Simulation summary

According to PET-MAD-S 1.6 (machine-learned potential), monoclinic ordered Cd$_{0.5}$Zn$_{0.5}$S (space group Cm, #8) has a mean atomic volume of 22.3 Å³/atom. According to r2SCAN, the (100) surface of tetragonal Ag$_{2}$BaBSe$_{4}$ (space group I-42m, #121) (film thickness 17.0 Å) has an avg. NN distance r$_{NN}$ of 2.357 angstrom, a film thickness (nucleus to nucleus) of 16.27 angstrom and a shortest interatomic contact of 2.049 angstrom. At the PBEsol+SOC level, the (110) surface of cubic GaIrRuCr (space group F-43m, #216) (film thickness 6.3 Å) (remark: not the ground state) shows a DOS within ~0.2 eV of E$_{F}$ of 1.156 states/eV per atom, a maximum local spin moment of 2.271 μ_B and a highest atom-resolved orbital moment m$_{L}$ in absolute value of 0.078 μ_B. According to PBEsol, the (11-20) surface of trigonal ordered Sr$_{0.5}$Ca$_{0.5}$CuP (space group P-3m1, #164) (film thickness 6.0 Å) has an E$_{vac}$ − E$_{VBM}$ of 3.91 eV. According to HISS, the (110) surface of tetragonal ordered CoGa$_{0.75}$Al$_{0.25}$ (space group P4/mmm, #123) (film thickness 8.0 Å) has a DOS within ~0.2 eV of E$_{F}$ of 0.242 states/eV per atom. At the r2SCAN level, the (001) surface of monoclinic Cr$_{2}$CoSe$_{4}$ (space group C2/m, #12) (film thickness 5.4 Å) (remark: doubtful: the cells may differ in a second way, such as a distortion that only some of them made, so their differences needn't come from the stated change) shows a spin polarization near E$_{F}$ of 63.54 % and a maximum local spin moment of 3.019 μ_B. At the PBEsol level, a C-on-S substitution (CS) (site 2 of 2) in triclinic Y$_{6}$As$_{2}$PS$_{3}$ (space group P-1, #2) (on 1 of 9 sublattice sites) shows a substitutional energy of 3.55 eV. According to MACE-MPA-0 (machine-learned potential), monoclinic InSc$_{2}$Cu$_{3}$O$_{6}$ (space group C2/m, #12) has a formation energy of -2.07 eV/atom.